Calculated properties

r²SCAN gives Sr2IrC (I-42d, No. 122) an elastic stiffness constant C11 of 80.3 GPa, an elastic stiffness constant C12 of 5.7 GPa, an elastic stiffness constant C13 of 9.4 GPa, an elastic stiffness constant C33 of 344 GPa, an elastic stiffness constant C44 of 7.7 GPa and an elastic stiffness constant C66 of 20.9 GPa.
r²SCAN predicts that WMo2 (Cmcm, No. 63) has an ε′(633 nm) of 4.1 and an imaginary relative permittivity (2nk) at 633 nm of 30.